Relaxed structures from a DFT study of CH3O adsorbed on Ru(0001) precovered with 2.5 acac per nm²

They can include metastable forms and reference structures, such as a clean host or a free molecule. Learned potentials proposed many of the starting structures, and made any amorphous part.

A slab (C21H31O9Ru100), relaxed in rev-vdW-DF2 with the first 50 atoms held:
161
Lattice="13.5531 0 0 -6.7765 11.7373 0 0 0 25" pbc="T T F"
Ru 0 1.565 6
Ru 2.711 1.565 6
Ru 5.421 1.565 6
Ru 8.132 1.565 6
Ru 10.842 1.565 6
Ru -1.355 3.912 6
Ru 1.355 3.912 6
Ru 4.066 3.912 6
Ru 6.777 3.912 6
Ru 9.487 3.912 6
Ru -2.711 6.26 6
Ru 0 6.26 6
Ru 2.711 6.26 6
Ru 5.421 6.26 6
Ru 8.132 6.26 6
Ru -4.066 8.607 6
Ru -1.355 8.607 6
Ru 1.355 8.607 6
Ru 4.066 8.607 6
Ru 6.776 8.607 6
Ru -5.421 10.955 6
Ru -2.711 10.955 6
Ru 0 10.955 6
Ru 2.711 10.955 6
Ru 5.421 10.955 6
Ru 1.355 0.782 8.138
Ru 4.066 0.782 8.138
Ru 6.777 0.782 8.138
Ru 9.487 0.782 8.138
Ru 12.198 0.782 8.138
Ru 0 3.13 8.138
Ru 2.711 3.13 8.138
Ru 5.421 3.13 8.138
Ru 8.132 3.13 8.138
Ru 10.843 3.13 8.138
Ru -1.355 5.477 8.138
Ru 1.355 5.477 8.138
Ru 4.066 5.477 8.138
Ru 6.777 5.477 8.138
Ru 9.487 5.477 8.138
Ru -2.711 7.825 8.138
Ru 0 7.825 8.138
Ru 2.711 7.825 8.138
Ru 5.421 7.825 8.138
Ru 8.132 7.825 8.138
Ru -4.066 10.172 8.138
Ru -1.355 10.172 8.138
Ru 1.355 10.172 8.138
Ru 4.066 10.172 8.138
Ru 6.777 10.172 8.138
Ru 9.483 3.901 10.249
Ru 0 6.271 10.232
Ru 0.004 1.555 10.277
Ru 2.708 1.564 10.293
Ru 5.428 1.568 10.286
Ru 8.12 1.569 10.287
Ru 10.848 1.565 10.284
Ru -1.371 3.91 10.272
Ru 1.38 3.908 10.264
Ru 4.074 3.907 10.257
Ru 6.779 3.916 10.271
Ru -2.723 6.262 10.272
Ru 2.727 6.262 10.278
Ru 5.422 6.259 10.26
Ru 8.138 6.262 10.265
Ru -4.06 8.609 10.264
Ru -1.362 8.614 10.302
Ru 1.364 8.615 10.297
Ru 4.061 8.604 10.273
Ru 6.774 8.608 10.279
Ru -5.423 10.961 10.279
Ru -2.718 10.962 10.275
Ru 0 10.959 10.291
Ru 2.708 10.956 10.287
Ru 5.427 10.966 10.29
Ru 4.058 0.797 12.317
Ru 9.5 0.798 12.338
Ru 12.22 0.801 12.348
Ru 0.025 3.142 12.314
Ru 2.732 3.137 12.304
Ru 10.839 3.159 12.315
Ru -1.301 5.492 12.287
Ru 1.317 5.488 12.285
Ru 6.785 5.503 12.298
Ru 0.002 7.782 12.321
Ru 5.457 7.786 12.3
Ru 8.107 7.812 12.3
Ru 6.794 10.142 12.344
Ru -4.039 10.174 12.309
Ru 6.761 0.789 12.36
Ru 5.406 3.161 12.381
Ru 8.138 3.169 12.37
Ru 4.053 5.483 12.445
Ru 9.496 5.496 12.416
Ru -2.75 7.808 12.393
Ru 2.737 7.785 12.372
Ru -1.395 10.166 12.365
Ru 1.346 10.152 12.387
Ru 4.086 10.15 12.366
Ru 1.395 0.785 12.479
O 0.019 6.285 13.885
H 4.766 10.196 14.128
C 10.313 4.791 14.327
H -1.968 10.221 14.306
O 6.728 0.535 14.418
O 9.508 0.588 14.379
O 12.558 0.841 14.374
C 0.268 1.273 14.434
H -0.17 3.441 14.382
C 9.717 6.204 14.416
C 3.896 6.382 14.435
O -2.974 7.244 14.405
O 2.931 7.33 14.393
O 5.255 3.329 14.509
O 8.453 3.276 14.469
C 3.477 4.948 14.458
O 7.106 9.983 14.462
C 0.115 10.983 14.55
C 2.661 11.023 14.478
H -2.186 4.825 14.638
C 1.397 10.325 14.573
C 1.395 0.383 14.686
H 2.421 4.867 14.757
C 9.583 3.664 14.904
H 5.573 7.716 14.85
C 3.896 10.282 14.89
C 0.387 2.675 14.995
H 1.431 9.313 14.984
C -1.08 10.203 15.025
C -5.524 10.716 14.957
H 1.426 3.001 15.113
C 4.333 3.941 15.107
H 7.999 7.305 15.119
H 2.261 0.852 15.16
C 5.103 6.795 15.245
H 5.864 6.006 15.269
C 0.013 6.388 15.306
H -0.864 9.159 15.278
H 3.68 9.271 15.251
H 7.893 5.538 15.386
C 8.57 6.401 15.381
H -4.032 9.241 15.442
H -0.923 6.877 15.625
H 0.896 6.963 15.628
H 4.445 10.901 15.619
H 10.878 2.211 15.748
H 0.062 5.378 15.754
C -4.597 10.05 15.939
H -1.504 10.735 15.895
H -0.132 2.7 15.973
C 10.152 2.965 16.104
H 4.778 7.017 16.282
H 8.982 6.543 16.4
H -3.9 10.76 16.402
H 9.353 2.427 16.63
C 4.114 3.623 16.56
H 3.071 3.312 16.73
H -5.207 9.574 16.723
H 10.668 3.668 16.775
H 4.797 2.827 16.883
H 4.274 4.526 17.172

A slab (C21H31O9Ru100), relaxed in rev-vdW-DF2 with the first 50 atoms held:
161
Lattice="13.5531 0 0 -6.7765 11.7373 0 0 0 25" pbc="T T F"
Ru 0 1.565 6
Ru 2.711 1.565 6
Ru 5.421 1.565 6
Ru 8.132 1.565 6
Ru 10.842 1.565 6
Ru -1.355 3.912 6
Ru 1.355 3.912 6
Ru 4.066 3.912 6
Ru 6.777 3.912 6
Ru 9.487 3.912 6
Ru -2.711 6.26 6
Ru 0 6.26 6
Ru 2.711 6.26 6
Ru 5.421 6.26 6
Ru 8.132 6.26 6
Ru -4.066 8.607 6
Ru -1.355 8.607 6
Ru 1.355 8.607 6
Ru 4.066 8.607 6
Ru 6.776 8.607 6
Ru -5.421 10.955 6
Ru -2.711 10.955 6
Ru 0 10.955 6
Ru 2.711 10.955 6
Ru 5.421 10.955 6
Ru 1.355 0.782 8.138
Ru 4.066 0.782 8.138
Ru 6.777 0.782 8.138
Ru 9.487 0.782 8.138
Ru 12.198 0.782 8.138
Ru 0 3.13 8.138
Ru 2.711 3.13 8.138
Ru 5.421 3.13 8.138
Ru 8.132 3.13 8.138
Ru 10.843 3.13 8.138
Ru -1.355 5.477 8.138
Ru 1.355 5.477 8.138
Ru 4.066 5.477 8.138
Ru 6.777 5.477 8.138
Ru 9.487 5.477 8.138
Ru -2.711 7.825 8.138
Ru 0 7.825 8.138
Ru 2.711 7.825 8.138
Ru 5.421 7.825 8.138
Ru 8.132 7.825 8.138
Ru -4.066 10.172 8.138
Ru -1.355 10.172 8.138
Ru 1.355 10.172 8.138
Ru 4.066 10.172 8.138
Ru 6.777 10.172 8.138
Ru 9.495 3.906 10.248
Ru -0.009 6.259 10.248
Ru -0.001 1.559 10.27
Ru 2.696 1.56 10.252
Ru 5.42 1.561 10.267
Ru 8.135 1.566 10.282
Ru 10.831 1.568 10.274
Ru -1.357 3.903 10.284
Ru 1.341 3.913 10.252
Ru 4.077 3.912 10.255
Ru 6.783 3.916 10.277
Ru -2.716 6.253 10.274
Ru 2.712 6.254 10.265
Ru 5.421 6.262 10.328
Ru 8.116 6.257 10.274
Ru -4.062 8.604 10.284
Ru -1.354 8.614 10.265
Ru 1.345 8.609 10.285
Ru 4.07 8.609 10.288
Ru 6.766 8.602 10.283
Ru -5.421 10.948 10.284
Ru -2.708 10.946 10.274
Ru 0.002 10.949 10.27
Ru 2.713 10.962 10.296
Ru 5.417 10.951 10.277
Ru 1.339 0.791 12.346
Ru 4.049 0.798 12.338
Ru 6.742 0.758 12.326
Ru 12.168 0.802 12.311
Ru 2.712 3.132 12.312
Ru 5.394 3.125 12.298
Ru 10.859 3.138 12.311
Ru -1.367 5.493 12.329
Ru 1.403 5.481 12.309
Ru 9.494 5.468 12.31
Ru -2.715 7.792 12.337
Ru -0.024 7.782 12.327
Ru 2.684 7.82 12.338
Ru 8.169 7.801 12.316
Ru -4.06 10.138 12.307
Ru 1.351 10.149 12.317
Ru 9.484 0.831 12.386
Ru -0.015 3.123 12.415
Ru 8.116 3.143 12.409
Ru 3.999 5.445 12.358
Ru 6.785 5.443 12.389
Ru 5.437 7.821 12.422
Ru 4.068 10.183 12.361
Ru 6.793 10.173 12.353
Ru -1.366 10.14 12.454
O -1.262 6.933 13.936
O 2.387 5.124 14.099
O 6.557 0.368 14.34
C 2.248 3.735 14.335
H 2.231 7.81 14.277
O 3.85 0.605 14.418
O 1.154 1.006 14.356
O 7.007 5.106 14.43
O 4.127 9.946 14.414
O 6.991 9.98 14.443
C -0.449 10.786 14.395
O 9.368 1.077 14.515
C 7.668 2.798 14.486
C 0.8 3.379 14.483
C 7.999 4.206 14.493
C 4.31 8.644 14.499
C 0.339 2.034 14.566
C 5.605 8.021 14.636
H 1.663 10.213 14.581
C -1.815 10.266 14.598
H 6.605 2.615 14.708
H 9.651 5.631 14.659
H 12.084 0.832 14.794
C 6.833 8.752 14.787
H 0.173 4.129 14.982
H 5.614 7.008 15.045
C 3.137 7.826 14.97
C -2.804 11.234 15.007
C 8.533 1.775 15.133
H 10.068 3.951 15.133
C 9.27 4.706 15.144
H -4.633 8.332 15.135
H 0.482 8.949 15.109
H -1.872 9.297 15.099
C 0.674 10.026 15.064
H 3.39 6.785 15.189
C -0.942 1.678 15.282
H 4.202 3.599 15.253
C -1.011 6.647 15.306
H 11.926 2.533 15.357
H 0.028 6.295 15.434
C 3.156 3.325 15.474
H 3.101 2.246 15.643
H 7.792 7.018 15.643
C 7.938 8.102 15.579
H -1.705 5.866 15.662
H -1.16 7.553 15.921
H 2.717 8.323 15.862
H -4.711 10.997 15.912
H 0.792 10.42 16.093
H 9.039 4.984 16.193
C -3.654 11.014 16.226
H -0.682 1.322 16.297
H 2.843 3.862 16.391
C 8.428 1.607 16.621
H 7.917 8.535 16.596
H -3.394 10.088 16.755
H 3.244 0.137 16.903
H 7.377 1.413 16.889
H 9.068 0.785 16.965
H 8.72 2.543 17.128

A slab (C21H31O9Ru100), relaxed in rev-vdW-DF2 with the first 50 atoms held:
161
Lattice="13.5531 0 0 -6.7765 11.7373 0 0 0 25" pbc="T T F"
Ru 0 1.565 6
Ru 2.711 1.565 6
Ru 5.421 1.565 6
Ru 8.132 1.565 6
Ru 10.842 1.565 6
Ru -1.355 3.912 6
Ru 1.355 3.912 6
Ru 4.066 3.912 6
Ru 6.777 3.912 6
Ru 9.487 3.912 6
Ru -2.711 6.26 6
Ru 0 6.26 6
Ru 2.711 6.26 6
Ru 5.421 6.26 6
Ru 8.132 6.26 6
Ru -4.066 8.607 6
Ru -1.355 8.607 6
Ru 1.355 8.607 6
Ru 4.066 8.607 6
Ru 6.776 8.607 6
Ru -5.421 10.955 6
Ru -2.711 10.955 6
Ru 0 10.955 6
Ru 2.711 10.955 6
Ru 5.421 10.955 6
Ru 1.355 0.782 8.138
Ru 4.066 0.782 8.138
Ru 6.777 0.782 8.138
Ru 9.487 0.782 8.138
Ru 12.198 0.782 8.138
Ru 0 3.13 8.138
Ru 2.711 3.13 8.138
Ru 5.421 3.13 8.138
Ru 8.132 3.13 8.138
Ru 10.843 3.13 8.138
Ru -1.355 5.477 8.138
Ru 1.355 5.477 8.138
Ru 4.066 5.477 8.138
Ru 6.777 5.477 8.138
Ru 9.487 5.477 8.138
Ru -2.711 7.825 8.138
Ru 0 7.825 8.138
Ru 2.711 7.825 8.138
Ru 5.421 7.825 8.138
Ru 8.132 7.825 8.138
Ru -4.066 10.172 8.138
Ru -1.355 10.172 8.138
Ru 1.355 10.172 8.138
Ru 4.066 10.172 8.138
Ru 6.777 10.172 8.138
Ru 10.842 1.567 10.248
Ru 9.487 3.919 10.249
Ru 0.024 1.568 10.264
Ru 2.704 1.558 10.267
Ru 5.437 1.562 10.274
Ru 8.127 1.565 10.253
Ru -1.354 3.91 10.314
Ru 1.34 3.904 10.309
Ru 4.06 3.918 10.258
Ru 6.758 3.917 10.271
Ru -2.7 6.259 10.272
Ru -0.002 6.261 10.287
Ru 2.712 6.26 10.284
Ru 5.421 6.268 10.282
Ru 8.129 6.274 10.262
Ru -4.063 8.608 10.276
Ru -1.359 8.608 10.277
Ru 1.353 8.603 10.28
Ru 4.069 8.606 10.285
Ru 6.777 8.601 10.277
Ru -5.415 10.949 10.251
Ru -2.712 10.964 10.286
Ru 0.003 10.953 10.268
Ru 2.704 10.952 10.262
Ru 5.42 10.956 10.285
Ru 4.082 0.811 12.337
Ru 9.502 0.804 12.333
Ru 12.186 0.838 12.304
Ru 2.745 3.11 12.326
Ru 5.378 3.098 12.308
Ru 10.74 3.147 12.345
Ru 8.166 3.153 12.298
Ru 4.072 5.47 12.338
Ru 9.472 5.506 12.28
Ru -0.017 7.841 12.343
Ru 2.715 7.834 12.331
Ru 8.146 7.829 12.306
Ru -1.368 10.189 12.314
Ru 1.348 10.188 12.342
Ru 6.8 10.182 12.333
Ru 6.809 0.778 12.403
Ru -0.023 3.062 12.37
Ru 1.361 5.443 12.363
Ru -1.375 5.461 12.39
Ru 6.826 5.474 12.353
Ru -2.728 7.815 12.356
Ru 5.463 7.843 12.407
Ru -4.044 10.174 12.362
Ru 4.08 10.215 12.359
Ru 1.372 0.753 12.458
O 4.152 2.426 13.944
O -0.678 1.741 14.126
O 9.161 2.863 14.101
H 7.042 4.806 14.233
H 1.978 5.573 14.169
H 3.809 10.692 14.249
H 6.419 10.946 14.214
C -6.103 11.432 14.23
C 0.541 1.154 14.4
C 9.039 1.469 14.363
O 4.294 5.508 14.408
C -0.169 6.357 14.434
O -0.116 7.666 14.384
O 2.909 7.892 14.371
O 1.267 10.443 14.36
C 7.595 1.067 14.471
C 5.359 6.263 14.509
O -2.986 7.467 14.481
C 4.082 8.453 14.509
O -4.101 10.179 14.499
C 0.4 11.441 14.526
C -1.431 5.639 14.592
C 5.302 7.699 14.598
H -1.327 10.117 14.635
C 1.079 5.643 14.884
H 6.939 1.799 14.96
C 6.631 5.596 14.954
C -2.625 6.359 14.977
H 6.17 8.199 15.033
C 4.083 9.869 14.996
C -5.134 10.655 15.028
H -1.337 4.649 15.05
H 5.12 0.063 15.184
H 1.586 2.854 15.204
H 7.427 6.31 15.184
C -0.902 11.007 15.156
C 4.397 2.672 15.327
H 0.867 4.644 15.273
H 10.957 1.265 15.384
C 1.29 1.842 15.506
H 5.458 2.918 15.489
H 5.026 10.164 15.473
C 9.881 1.154 15.586
H 9.606 4.817 15.631
H 1.57 6.279 15.639
H 3.793 3.523 15.673
H 3.236 9.959 15.691
H 2.199 1.291 15.771
H 6.409 4.97 15.837
H 4.158 1.776 15.923
H 9.667 0.152 15.97
C 10.07 5.735 16.044
H -0.693 10.648 16.182
H 0.643 1.916 16.401
H 9.603 1.878 16.377
H 9.289 6.434 16.363
H 7.372 9.551 16.52
C -5.409 10.341 16.47
H -2.875 5.426 16.907
H -4.502 9.963 16.959
H -5.81 11.211 17.008
